DFT results

crystal; symmetry; case; method; result
Pb2TiMnO6; P4/mmm, no. 123; -; DFT-PBE; net magnetization 0.30 μ_B/atom
layered Li2MnO3; C2/m, no. 12; +0.8% uniaxial strain along [010]; DFT (LDA); "maximum first-shell bond length around oxygen 2.102 Å; mean transverse strain ε_trans -0.159 %"